Formula & Case & Theory & Remark & Result \\
\hline
amorphous indium gallium zinc oxide with an atomic ratio of In:Ga:Zn = 2:1:2 & O atom (bonded to 3 In and 1 Ga at 1.89 to 2.28 Å), pristine, quenched model 3 & r²SCAN with semicore states & such values missed their lab check; a learned potential made the glass & ¹⁷O QCC (C_Q) 2.11 MHz \\
a-InGaZnO$_{4}$ cooled at a rate of 270 × 10¹² K/s & O atom (bonded to 2 In and 1 Zn at 1.93 to 2.07 Å), pristine, quenched model 8 & DFT-r2SCAN & such values missed their lab check; a learned potential made the glass & ¹⁷O QCC (C_Q) 4.37 MHz; quadrupolar asymmetry 0.49 \\
In$_{2}$O$_{3}$ (amorphous) & O atom (bonded to 4 In; 3.50 Å from the defect) at interstitial H (charge +1; as a hydroxyl; nearest metals In at 2.6 Å, In at 2.7 Å, In at 2.8 Å, In at 2.9 Å and In at 3.1 Å) & LAK on r²SCAN geometries & such values missed their lab check; a learned potential made the glass & ¹⁷O QCC (C_Q) -1.86 MHz \\
amorphous indium gallium zinc oxide with an atomic ratio of In:Ga:Zn = 1:2:1 & O atom (neighbours Ga at 1.83 Å (which has 4 O), Zn at 1.95 Å (4 O), In at 2.21 Å (6 O), Zn at 2.26 Å (4 O); 2.95 Å from the defect) at an O vacancy (charge 0; the missing O was bonded to 1 In, 1 Ga and 1 Zn; nearest metals Ga at 1.6 Å, Zn at 1.8 Å, In at 2.0 Å, Zn at 3.4 Å and Ga at 3.5 Å) & DFT-r2SCAN & such values missed their lab check; a learned potential made the glass & ¹⁷O QCC (C_Q) 2.44 MHz; quadrupolar asymmetry 0.84 \\
amorphous oxide of In and Zn in the atomic ratio 1:1 & O atom (bonded to 2 In and 2 Zn; 3.16 Å from the defect) at interstitial H (charge -1; as a hydroxyl; nearest metals Zn at 2.5 Å, In at 2.6 Å, In at 2.7 Å, Zn at 2.8 Å and In at 2.8 Å) & LAK on r²SCAN geometries & such values missed their lab check; a learned potential made the glass; it may ionize in a larger cell; metals trap two of the electrons, and in HSE06 such forms are almost never as stable as charge +1; includes a lasting rearrangement of the glass & ¹⁷O QCC (C_Q) 2.27 MHz \\
amorphous indium gallium zinc oxide with an atomic ratio of In:Ga:Zn = 3:1:2 & O atom (bonded to 1 In, 1 Ga and 1 Zn; to 2 In, 1 Ga and 1 Zn without the defect; 2.59 Å from the defect) at an O vacancy (charge +2; the missing O was bonded to 1 In, 2 Ga and 1 Zn; nearest metals Zn at 2.0 Å, In at 2.1 Å, Ga at 2.2 Å, Ga at 2.3 Å and In at 3.7 Å) & DFT-r2SCAN & such values missed their lab check; a learned potential made the glass; includes a lasting rearrangement of the glass & ¹⁷O QCC (C_Q) -2.70 MHz; quadrupolar asymmetry 0.63 \\
amorphous indium gallium zinc oxide with an atomic ratio of In:Ga:Zn = 1:3:6 & O atom (bonded to 4 Zn at 1.95 to 2.01 Å), pristine, quenched model 1 & HSE06 on r²SCAN geometries & such values missed their lab check; a learned potential made the glass & ¹⁷O QCC (C_Q) 1.65 MHz \\
amorphous indium gallium zinc oxide with an atomic ratio of In:Ga:Zn = 2:2:1 & O atom (bonded to 2 Ga and 1 Zn at 1.83 to 1.94 Å), pristine, quenched model 2 & LAK on r²SCAN geometries & such values missed their lab check; a learned potential made the glass & ¹⁷O QCC (C_Q) 4.76 MHz \\
amorphous oxide of In and Ga in the atomic ratio 2:1 & O atom (bonded to 3 In and 1 Ga; 2.74 Å from the defect) at interstitial H (charge -1; as H on metal; nearest metals In at 1.8 Å, In at 2.2 Å, In at 2.5 Å, In at 3.0 Å and In at 3.2 Å) & DFT-r2SCAN & such values missed their lab check; a learned potential made the glass; usually not the lowest form at this charge; includes a lasting rearrangement of the glass & ¹⁷O QCC (C_Q) 2.10 MHz; quadrupolar asymmetry 0.82 \\
amorphous indium gallium zinc oxide with an atomic ratio of In:Ga:Zn = 5:1:3 & O atom (bonded to 3 In and 1 Zn at 1.96 to 2.41 Å), pristine, quenched model 4 & DFT-r2SCAN & such values missed their lab check; a learned potential made the glass & ¹⁷O QCC (C_Q) 2.96 MHz; quadrupolar asymmetry 0.81 \\
amorphous In-Ga-Zn oxide (In:Ga:Zn = 3:1:1) & O atom (bonded to 3 In and 1 Ga; 3.68 Å from the defect) at an O vacancy (charge +2; the missing O was bonded to 3 In; nearest metals In at 2.6 Å, In at 2.6 Å, In at 2.7 Å, In at 3.1 Å and In at 3.5 Å) & DFT-r2SCAN & such values missed their lab check; a learned potential made the glass; the sign means little, as η is near 1 & ¹⁷O QCC (C_Q) 1.49 MHz; quadrupolar asymmetry 1 \\
Ga$_{2}$O$_{3}$ (amorphous) & O atom (bonded to 3 Ga; 2.75 Å from the defect) at an O vacancy holding one H (charge +1; as H on metal; the missing O was bonded to 3 Ga; nearest metals Ga at 1.8 Å, Ga at 1.8 Å, Ga at 2.6 Å, Ga at 3.1 Å and Ga at 3.4 Å) & DFT-r2SCAN & such values missed their lab check; a learned potential made the glass & ¹⁷O QCC (C_Q) 6.49 MHz; quadrupolar asymmetry 0.54 \\
amorphous oxide of In and Ga in the atomic ratio 3:1 & O atom (bonded to 2 In and 1 Ga; 2.66 Å from the defect) at an O vacancy holding one H (charge +1; as H on metal; the missing O was bonded to 2 In and 2 Ga; nearest metals Ga at 2.0 Å, In at 2.1 Å, Ga at 2.3 Å, In at 2.7 Å and Ga at 3.3 Å) & HSE06 on r²SCAN geometries & such values missed their lab check; a learned potential made the glass & ¹⁷O QCC (C_Q) 4.39 MHz \\
amorphous In-Ga-Zn oxide (In:Ga:Zn = 1:1:2) & O atom (bonded to 1 Ga and 2 Zn; 2.64 Å from the defect) at an O vacancy holding one H (charge -1; as H on metal; the missing O was bonded to 2 In and 2 Zn; nearest metals In at 1.7 Å, Zn at 1.9 Å, Zn at 2.0 Å, Zn at 2.6 Å and Zn at 3.3 Å) & HSE06 on r²SCAN geometries & such values missed their lab check; a learned potential made the glass; it may ionize in a larger cell; metals trap two of the electrons, and in HSE06 such forms are almost never as stable as charge +1; includes a lasting rearrangement of the glass & ¹⁷O QCC (C_Q) -4.58 MHz \\
amorphous indium gallium zinc oxide with an atomic ratio of In:Ga:Zn = 2:1:1 & O atom (bonded to 1 In and 2 Ga at 1.84 to 2.06 Å), pristine, quenched model 3 & HSE06 on r²SCAN geometries & such values missed their lab check; a learned potential made the glass & ¹⁷O QCC (C_Q) 5.51 MHz \\
amorphous indium gallium zinc oxide with an atomic ratio of In:Ga:Zn = 4:2:3 & O atom (bonded to 2 In and 1 Ga; 2.63 Å from the defect) at an O vacancy (charge 0; the missing O was bonded to 1 In, 1 Ga and 1 Zn; nearest metals Ga at 1.5 Å, Zn at 1.6 Å, In at 2.1 Å, In at 3.2 Å and In at 3.4 Å) & DFT-r2SCAN & such values missed their lab check; a learned potential made the glass & ¹⁷O QCC (C_Q) 5.56 MHz; quadrupolar asymmetry 0.30 \\
amorphous Ga-Zn oxide (Ga:Zn = 1:5) & O atom (bonded to 4 Zn; 3.27 Å from the defect) at an O vacancy (charge 0; the missing O was bonded to 4 Zn; nearest metals Zn at 1.4 Å, Zn at 1.9 Å, Zn at 1.9 Å, Ga at 3.3 Å and Zn at 3.5 Å) & HSE06 on r²SCAN geometries & such values missed their lab check; a learned potential made the glass & ¹⁷O QCC (C_Q) 2.34 MHz \\
amorphous In-Zn oxide (In:Zn = 5:1) & O atom (bonded to 3 In and 1 Zn; 2.57 Å from the defect) at an O vacancy (charge +2; the missing O was bonded to 4 In and 1 Zn; nearest metals Zn at 2.2 Å, In at 2.5 Å, In at 2.6 Å, In at 2.7 Å and In at 2.8 Å) & DFT-r2SCAN & such values missed their lab check; a learned potential made the glass; the sign means little, as η is near 1 & ¹⁷O QCC (C_Q) -1.72 MHz; quadrupolar asymmetry 0.97 \\
amorphous In-Zn oxide (In:Zn = 2:1) & O atom (bonded to 2 In and 2 Zn; 3.46 Å from the defect) at interstitial H (charge +1; as a hydroxyl; nearest metals In at 2.6 Å, In at 2.6 Å, Zn at 2.7 Å, Zn at 2.8 Å and Zn at 3.0 Å) & DFT-r2SCAN & such values missed their lab check; a learned potential made the glass; includes a lasting rearrangement of the glass; the sign means little, as η is near 1 & ¹⁷O QCC (C_Q) 1.84 MHz; quadrupolar asymmetry 0.93 \\
amorphous In-Ga-Zn oxide (In:Ga:Zn = 10:1:1) & O atom (bonded to 3 In and 1 Zn at 1.89 to 2.23 Å), defect-free, quenched sample 2 & r²SCAN with semicore states & such values missed their lab check; a learned potential made the glass & ¹⁷O QCC (C_Q) 1.05 MHz \\
amorphous oxide of In and Ga in the atomic ratio 1:1 & O atom (bonded to 2 In and 1 Ga at 1.83 to 2.09 Å), pristine, quenched model 1 & r²SCAN with semicore states & such values missed their lab check; a learned potential made the glass & ¹⁷O QCC (C_Q) 4.89 MHz \\
amorphous In-Ga oxide (In:Ga = 1:2) & O atom (bonded to 1 In and 2 Ga; 3.98 Å from the defect) at interstitial H (charge +1; as a hydroxyl; nearest metals Ga at 2.5 Å, Ga at 2.5 Å, Ga at 2.7 Å, Ga at 3.3 Å and Ga at 3.5 Å) & DFT-r2SCAN & such values missed their lab check; a learned potential made the glass & ¹⁷O QCC (C_Q) 4.88 MHz; quadrupolar asymmetry 0.76 \\
amorphous indium gallium zinc oxide with an atomic ratio of In:Ga:Zn = 1:3:2 & O atom (bonded to 3 Ga and 1 Zn at 1.93 to 2.09 Å), pristine, quenched model 2 & DFT-r2SCAN & such values missed their lab check; a learned potential made the glass; the sign means little, as η is near 1 & ¹⁷O QCC (C_Q) 1.63 MHz; quadrupolar asymmetry 0.90 \\
amorphous indium gallium zinc oxide with an atomic ratio of In:Ga:Zn = 5:1:6 & O atom (bonded to 2 In and 1 Zn at 1.95 to 2.07 Å), pristine, quenched model 1 & LAK on r²SCAN geometries & such values missed their lab check; a learned potential made the glass & ¹⁷O QCC (C_Q) 3.52 MHz \\
amorphous In-Ga-Zn oxide (In:Ga:Zn = 1:1:4) & O atom (bonded to 4 Zn; to 1 In and 3 Zn without the defect; 1.50 Å from the defect) at interstitial H (charge -1; as a hydroxyl; nearest metals Zn at 2.2 Å, Zn at 2.3 Å, In at 2.5 Å, Zn at 2.7 Å and Zn at 2.9 Å) & DFT-r2SCAN & such values missed their lab check; a learned potential made the glass; metals trap two of the electrons, and in HSE06 such forms are almost never as stable as charge +1; includes a lasting rearrangement of the glass & ¹⁷O QCC (C_Q) -2.00 MHz; quadrupolar asymmetry 0.86 \\